Hf2Fe3Al (space group #194), Mo on the Hf site, 1 in 12
functional: AM05
density of states N(E) averaged over approximately EF ± 0.4 eV: 0.734 states/eV per atom
spin polarization P close to the Fermi level: 5.21 %
total magnetic moment per cell: 21.43 μ_B
maximum local spin moment: 1.450 μ_B

famatinite Cu3SbS4, Nb on the Sb site, 1 in 4
functional: GGA-PBEsol
remark: doubtful: the average over energy may be far from the value at the Fermi level itself, and can even change the other way
density of states N(E) averaged over approximately EF ± 0.4 eV: 0.304 states/eV per atom

cubic monocalcium silicate perovskite, Y on the Ca site, 25% Y
functional: HSE
remark: doubtful
total magnetic moment per cell: 0.250 μ_B
maximum local spin moment: 0.147 μ_B

SrVSbO6 (space group Cm)
functional: PET-OMAD-S+D3(BJ) (machine-learned potential)
remark: doubtful: the cell and its end members may not have kept one structure
enthalpy of mixing ΔH_mix from the C2/m end members SrV2O6 and SrSb2O6: 36.06 meV per atom

A-site-ordered spinel CuInCr4S8, P on the S site (next to 3 Cr and 1 In), 1 in 16
functional: GGA-PBEsol
remark: doubtful: the moment doesn't fit the electron count, so bands are partly filled on this k-mesh
density of states N(E) averaged over approximately EF ± 0.4 eV: 0.256 states/eV per atom
spin polarization P close to the Fermi level: 72.17 %
total magnetic moment per cell: 22.76 μ_B
maximum local spin moment: 2.737 μ_B

Ca3Ga3Si (space group #2), neutral vacancy on the Ca sublattice (8-fold site), 28-atom cell
functional: GGA-PBEsol
density of states N(E) averaged over approximately EF ± 0.4 eV: 0.507 states/eV per atom

IrAl3 (space group #63), (001) surface plane, 8.4 Å film
functional: MS-B86bl
density of states N(E) averaged over approximately EF ± 0.2 eV: 0.377 states/eV per atom

CsZnInP2 (space group #12), (110) surface plane, 11.9 Å film
functional: HISS+SOC
calculated Eg^dir: 1.615 eV